Calculated properties

Ca4SnPbO8 (P2/m) (-1% biaxial strain in the (100) plane) was studied in DFT (PBE), where its volume equals 13.7 Å³ per atom.
monoclinic K2SbNbO6 (#6) ([100]–[010] shear strain: +4.5%) was studied in DFT (r2SCAN), where its energy relative to the unstrained cell equals 8.789 meV/atom and its shear stress equals 4.802 GPa.